Computed values

According to r2SCAN, a (105)-oriented surface of OsB (osmium monoboride) (No. 109) has a surface energy γ of 3.27 J m⁻².
According to r2SCAN+rVV10, Nb<sub>2</sub>MoTe<sub>4</sub> (No. 139) has a largest atomic magnetic moment of 0.97 Bohr magnetons, a volume magnetization μ<sub>0M</sub> of 0.00 T, a modulus of the electron spin polarization P(E<sub>F</sub>) of 0.00 % and an energy of the lowest non-ferromagnetic order relative to the ferromagnetic state of -16 meV per magnetic atom.
According to r2SCAN, Y<sub>2</sub>Ge<sub>3</sub>N<sub>4</sub> (No. 17) has a formation energy from the elements of -0.76 eV atom⁻¹.
At the r2SCAN level, SrInAlO4 (Cmcm) shows a formation energy from the elements of -2.69 eV atom⁻¹.